Q: What does ωB97M-V/SMD//B3LYP-D4 with no outer waters give for aqueous [TiOCl3(H2O)2]⁻ (distorted octahedral, singlet)?
A: The lowest Wiberg bond order from Ti to Cl is 0.60, the highest Wiberg bond order from Ti to Cl is 0.70, the Wiberg bond order from Ti to oxo is 1.97, the lowest Wiberg bond order from Ti to water is 0.12 and the highest Wiberg bond order from Ti to water is 0.26.

Task: estimate the ωB97M-V/SMD//B3LYP-D4 with no outer waters result for [TiOCl3(OH)]²⁻(aq) (distorted square pyramidal, singlet).
Answer: lowest Wiberg bond order from Ti to Cl 0.51, highest Wiberg bond order from Ti to Cl 0.58, Wiberg bond order from Ti to oxo 1.84 and Wiberg bond order from Ti to hydroxide 0.71